First-principles data

Compound, Space group, Case, Method, Remark, Result
triclinic CaGe2O5, -, "gap: G0W0, wavelength: 589, thickness: 500", "r2SCAN with independent particles and G0W0's gap, where absorption reaches 1 per μm", 0.44 eV above the gap, photon energy at which the absorption coefficient reaches 1 μm⁻¹ 5.91 eV
CeVB4, Cmmm, -, r2SCAN, -, atomic volume 10.5 Å3/atom